Computed values

formula, symmetry, case, method, remark, result
ruthenium monosilicide, "Pm-3m, #221", "unsupported nanowire of diameter 0.78 nm with its axis along [110], made, 16 atoms per unit cell, composition Ru8Si8, T = 300 K, transport along the wire axis", RPBE on rescaled r²SCAN geometries, not checked against measurements, ballistic conductance for a Fermi level shift of -0.2 eV 5.11 G₀; ballistic conductance for a Fermi level shift of -0.1 eV 5.47 G₀; ballistic conductance for a Fermi level shift of +0.1 eV 5.06 G₀; ballistic conductance for a Fermi level shift of +0.2 eV 4.59 G₀
amorphous In-Ga-Zn oxide (In:Ga:Zn = 4:1:1), -, "Ga atom (bonded to 4 O; 3.29 Å from the defect) at interstitial H (charge -1; as H on metal; nearest metals In at 1.8 Å, In at 1.9 Å, Zn at 3.1 Å, In at 3.3 Å and Ga at 3.3 Å)", HSE06 on r²SCAN geometries, such values missed their lab check; a learned potential made the glass; usually not the lowest form at this charge, C_Q(⁷¹Ga) -11.5 MHz
"AlEt3 adsorbed on Ir(111), with a quarter layer of O in fcc hollows (2×2)", -, "coverage 0.98 per nm², reacted: split into AlC4H10 (on Ir and O) and C2H5 (on O), 1 Al-C bond opened", r²SCAN+rVV10, "not checked against measurements; counts from the monomer, though the vapour can be largely dimers; other products may be lower", "ΔE_ads, reactive, from the gas phase (exothermic < 0) -4.24 eV"
diamond cubic silicon, -, "interstitial Zr (Zr_i), charge +1, spin 3/2, about Td symmetry, nucleus: Si with 4 Si at 2.34 to 2.47 Å and 1 Zr at 2.81 Å, 2.81 Å from the atom with the most spin, mean of 6 alike", HSE06, the isotropic part lacks core polarization, smallest-magnitude principal value of the ²⁹Si hyperfine tensor 3.80 MHz; middle principal silicon-29 HFC value by magnitude 3.84 MHz; ²⁹Si principal hyperfine coupling constant of largest magnitude -8.68 MHz
Mo(111) with adsorbed CH2CHCH2, -, -, optB88-vdW//rev-vdW-DF2, the same calculation in rev-vdW-DF2 missed its lab check, "formation energy (reference species: CH4(g), H2(g)) 1.60 eV"
star-C4 adsorbed on Ru(10-15), -, star-C4: three bare carbon atoms around a fourth, RPBE//rev-vdW-DF2, the same calculation in rev-vdW-DF2 missed its lab check, "formation energy (reference species: CH4(g), H2(g)) 7.44 eV"
"hydroxylated monoclinic HfO2(-111), with 2.3 terminal OH and 2.3 bridging OH per nm²", -, "surface O atom (bonded to 3 Hf, and to Hf of the adsorbate; 1.3 Å below the adsorbate-free surface's top heavy atom) beside intact adsorbed HfBr4, coverage 0.76 per nm²", HSE06 ΔSCF on r²SCAN+rVV10 geometries, "its lab check passed, but had no case like this; at best metastable, as a reacted form is lower; a bond of the surface opens", "O 1s core-level binding energy (CLBE, from the surface's pre-adsorption vacuum level, aligned to one measured peak) 535.49 eV; O 1s core-level shift with respect to the substrate line 0.30 eV"
IGZO, "P2/m, #10", "Si-O pair (Si_Ga–O_i), Ga and Zn ordered in rows, charge -1, on the O site with 2 Ga at 1.89 to 1.90 Å and 2 Zn at 1.99 to 2.34 Å, atom: O with 1 Si at 1.70 Å, 1 Ga at 1.84 Å and 1 Zn at 2.03 Å, part of the defect", r²SCAN ΔSCF, such values missed their lab check, O 1s core-level shift with respect to the site-averaged pristine bulk value -1.12 eV; initial-state contribution to the O 1s core-level shift relative to the average over O sites in the perfect crystal -1.63 eV; final-state contribution to the O 1s core-level shift relative to the average over O sites in the perfect crystal 0.51 eV
gas-phase reaction PH2Ph → PH2 + Ph, -, -, PBE0-D3(BJ), a structure keeps a stray imaginary mode, "R(P-C_LG) in the reactant, LG = leaving group 1.834 Å; total WMBO to the leaving ligand 0.99; relaxed force constant of the bond that breaks 304 N/m; sum of Bader atomic charges over the leaving ligand in the reactant -0.52 e; electronic dissociation energy to unrelaxed fragments 362 kJ mol⁻¹"
amorphous In-Ga-Zn-O (In:Ga:Zn = 1:3:2), -, "Zn atom (bonded to 4 O; 3.61 Å from the defect) at interstitial H (charge -1; as H on metal; nearest metals Ga at 1.5 Å, Zn at 2.5 Å, In at 2.5 Å, Ga at 3.0 Å and Zn at 3.4 Å)", HSE06 on r²SCAN geometries, "such values missed their lab check; a learned potential made the glass; usually not the lowest form at this charge; the sign means little, as η is near 1", ⁶⁷Zn NQCC (C_Q) 18.3 MHz
the gas-phase dissociative ionization e⁻ + ZnEt(NMe2) → ZnEt⁺ + NMe2 + 2 e⁻, -, -, r²SCAN-D4//ωB97X-D3(BJ), not checked against measurements, thermochemical onset at 0 K 9.78 eV
Ni in place of one Si atom in the top plane of the Si-terminated IrSi(011) surface, -, axes b < a < c, rev-vdW-DF2, -, Δz of Ni from the topmost clean-surface atoms (positive outward) 0.16 Å; off-centre displacement of the nickel atom 0.22 Å; nearest Ni–Si separation 2.43 Å; nearest Ni–Ir separation 2.48 Å; partial charge on Ni from Bader analysis 0.13 e; maximum host-atom displacement 0.17 Å
yttrium–rhodium neutral-atom pair in isolation, -, lowest-energy spin-unrestricted solution found, scalar-relativistic r²SCAN, -, net number of unpaired spins at a separation of 0.9 Å 0.00; net number of unpaired spins at a separation of 1 Å 0.00; net number of unpaired spins at a separation of 1.1 Å 0.00; net number of unpaired spins at a separation of 1.2 Å 0.00; net number of unpaired spins at a separation of 1.3 Å 0.00; net number of unpaired spins at a separation of 1.4 Å 0.00
one Ni atom adsorbed on 4% biaxially tensile-strained free-standing monolayer h-BN with a single B vacancy, -, -, RPBE on r²SCAN+rVV10 geometries, the same calculation in r2SCAN+rVV10 missed its lab check, "maximum binding energy over all sites, relative to the free atom (positive = bound) 7.32 eV; saddle-point energy for permeation relative to the free atom -6.82 eV; ΔE_min (ref. adatom on pristine sheet) -6.60 eV; energy of the penetration transition state referenced to the adatom on the pristine sheet -6.10 eV"
the gas-phase dissociation AlH(SMe)⁻ → AlH⁻ + SMe, -, -, ωB97M-V//ωB97X-D3(BJ), not checked against measurements, energy change on dissociation at 0 K 3.76 eV
cubic boron phosphide, -, "Ge-for-P substitution (Ge_P), q = -1, defect density 1×10²⁰ cm⁻³, RTA at 300 K, without phonon-carrier scattering", r²SCAN + T-matrix and Boltzmann transport, this method missed its lab check on dopants that give free carriers, 50% accumulation frequency of the lattice thermal conductivity 3.5 THz; phonon mean free path (MFP) at which cumulative κ reaches 50% of the total 680 nm
single-silanol-terminated (101) surface of α-cristobalite SiO2 with a hydroxyl density of 4.9 nm⁻², -, "etch step (*O)3Si(NH2) + HCl(g) → (*O)2SiCl(NH2) + *OH (HCl breaking the Si-O back bond), 1.63 nm² surface cell", transition-state theory on RPBE//r²SCAN+rVV10, r2SCAN+rVV10 missed its lab check on barriers, log10 of the reaction rate per free site in s⁻¹ from the gas phase at 1 Torr and 25 °C -27.2; log10 of the reaction rate per free site in s⁻¹ from the gas phase at 1 Torr and 250 °C -14.7; log10 of the reaction rate per free site in s⁻¹ from the gas phase at 1 Torr and 600 °C -7.9
rutile TiO2, P42/mnm, Pd on Ti's site, r²SCAN with HSE06 band edges, less sure for a partly filled d or f shell; a lower state may be missing; a charge may not be stable; the host's gap is unsure, (2-/3-) triple acceptor level above the valence band 2.85 eV; (2-/3-) triple acceptor level below the conduction band 0.52 eV; (3-/4-) transition level above the valence band 3.06 eV; (3-/4-) transition level below the conduction band 0.31 eV
rutile TiO2–GeO2 with (001) superlattice ordering, -, "layers alternately 7 and 1 cation planes thick, unstressed C2/m cell, parent rutile coordinate system with a ≤ b", LDA, the same calculation in PBEsol on the r2SCAN+rVV10 structure missed its lab check, ion-clamped dielectric constant in the a direction 6.97; ion-clamped dielectric constant along b 6.97; electronic (ion-clamped) permittivity along c 8.23
gas-phase reaction SiBr3I → SiBr3 + I, -, -, RPBE//PBE0-D3(BJ), -, ΔrH(298 K) 237.8 kJ mol⁻¹
an isolated pair of neutral Si and Cd atoms, -, "lowest electronic state found, head-on collision, by centre-of-mass energy", scalar-relativistic CCSD(T), not checked against measurements, minimum approach distance at an energy of 1000 eV 0.539 Å; minimum approach distance at an energy of 3000 eV 0.3667 Å
La impurity replacing Hf at the 180° DW on (010) in the polar o-phase (Pca2_1) of HfO2, -, "Pbca-type wall (tetragonal X2⁻ mode changes sign, polar layers in register), net charge -1, defect at fractional position (0, 0, 0) of the nonpolar parent, wall area 53 Å² per defect, wall migration by the shift-across path (O crosses the cation plane)", r²SCAN+rVV10, "not checked against measurements; uncorrected for its images' field, which can attract the wall", "activation energy for the domain wall to step through the defect (easier direction) 0.805 eV; harder-direction activation barrier for a domain-wall step across the defect 0.903 eV; largest overall uphill energy for the domain wall to get past the defect, easier of the two directions 0.955 eV; Ea for domain-wall motion past the defect (overall, hard direction) 1.037 eV"
anatase TiO2 with 4 interstitial H and 1 Ti vacancy in 16 formula units, -, "lowest in energy of the arrangements tried, relaxed to σij = 0, P-4 space group, indexed on the ideal anatase cell with a ≤ b", LDA, the same calculation in r2SCAN+rVV10 missed its lab check, soft-mode wavenumber along a 231 cm-1; soft-mode frequency along the b axis 231 cm-1; soft TO mode frequency for E ∥ c 256 cm-1; relative weight of the soft mode in the phonon part of the permittivity (E ∥ a) 0.22; soft-mode share of the b-axis lattice permittivity 0.22; fractional soft-mode contribution to ε_ion along c 0.12
polar orthorhombic (Pca21) ZrO2 with Ge on 6.25% of the cation sites, -, "(001) film, +1% biaxial strain, Zr30Ge2O64 SQS cell, single domain, axis 1 = long axis, axis 3 ∥ P (fluorite reference)", LDA, not checked against measurements, "effective piezoelectric coefficient d33,f of a clamped film along the film normal -6.00 pm/V"
amorphous In-Ga-Zn-O (In:Ga:Zn = 5:1:3), -, "In atom (with a share of the trapped electrons; neighbours O at 2.15, 2.15, 2.22 and 2.28 Å; nearest metal Ga at 2.67 Å; 2.69 Å from the defect) at interstitial H (charge -1; as a hydroxyl; nearest metals Ga at 2.4 Å, In at 2.4 Å, In at 2.7 Å, Ga at 2.9 Å and In at 2.9 Å)", r2SCAN, "such values missed their lab check, which had only other elements; a learned potential made the glass; the structure isn't a minimum in HSE06; metals trap two of the electrons, and in HSE06 such forms are almost never as stable as charge +1; includes a lasting rearrangement of the glass", ¹¹⁵In NQCC (C_Q) -292 MHz; electric field gradient asymmetry parameter 0.58
uncovered W(100) substrate, -, "one impact of a neutral 25 eV He atom, normally incident, aimed 1.87 Å from a top-layer W atom and 0.60 Å from one 1.5 Å deep, substrate temperature 0 K, depths relative to the highest substrate atom, negative above it", r²SCAN molecular dynamics, "one trajectory, not a mean", distance from the projectile to the nearest atom at 12 fs 1.09 Å; distance from the projectile to the nearest atom at 12.9 fs 1.16 Å; distance from the projectile to the nearest atom at 17.5 fs 1.19 Å; distance from the projectile to the nearest atom at 22.7 fs 1.93 Å; distance from the projectile to the nearest atom at 26.8 fs 2.49 Å; distance from the projectile to the nearest atom at 30.7 fs 3.47 Å
N dangling bond (backed by three Ga) near the interface of SiO2 on the polar faces of GaN, -, "0.8 Å into the GaN from interface 2, the N face, (000-1), of GaN against SiO2, total charge 0, reaction: N• + H2 → N-H + H", LC-ωPBE + transition-state theory with a kT/h prefactor, one path at one site in one model; not checked against measurements, "log10 k_−1 (k_−1 in s⁻¹, reverse step, ZPE-corrected) at 125 °C 1.5; log10 k_−1 (k_−1 in s⁻¹, reverse step, ZPE-corrected) at 400 °C 6.4"
the gas-phase reaction AlH2(EtCp) → AlH + EtCpH, -, EtCpH: 1-ethylcyclopentadiene, r²SCAN-D4//PBE0-D3(BJ), not checked against measurements, ΔrH(298 K) 230.5 kJ mol⁻¹
aluminum nitride, "P6_3mc, #186", "wurtzite phase, strained uniaxially along the (10-10) normal, zero transverse strain", RPBE, not checked against measurements, ideal strength with lateral strains fixed at zero (first peak in true stress) 39.7 GPa; engineering strain at the peak of the tensile stress–strain curve 17.2 %
a-CaMgSi2O6, -, "reaction Ca-O + H2O → Ca-OH + H-O of one molecule with one Ca-O bond, attack at the Ca of one CaO6 unit, on a typical 2.27 Å bond whose leaving O is linked to 1 Si and 2 Ca at 117° and 135° to it", transition-state theory on r²SCAN+rVV10, not checked against measurements; a learned potential made the glass; other bonds change too; may be several orders of magnitude too high; the search is unsure in glasses with a metal; the attacked bond doesn't fully break; no tunnelling or back reaction, log10 of the number of reactions per bond per second at 25 °C when equilibrated with the gas at 1 bar -19.3
SiCl2(OH)-Cl with aqueous solvation, -, before the bond indicated by the dash is attacked, B3LYP-D4/C-PCM, -, Si-Cl bond distance (bond to the leaving group) 2.039 Å
titanium aluminide, "P4/mmm, #123", "B bound to the Ti vacancy, 4 Ti and 8 Al around B, counting Ti vacancy formation relative to pure Ti, B chemical potential set by its α-rhombohedral phase", PBEsol on rescaled r²SCAN geometries, "not checked against measurements; run without spin, though r2SCAN would give the crystal moments", solution energy E_sol excluding zero-point energy 1.67 eV